First-principles data

DD-r2SCAN run on monoclinic HfO2, interstitial tantalum atom, overall spin moment 0 μB when the defect charge is +5, 1 μB when it is +4 (remark: the same atoms are lower as another defect; an unsure charge correction; the host also self-traps holes; such values missed their lab check) finished: vertical emission energy for radiative hole capture at charge state +4 = 1.62 eV, vertical photoionization energy for hole emission from charge state +5 = 3.58 eV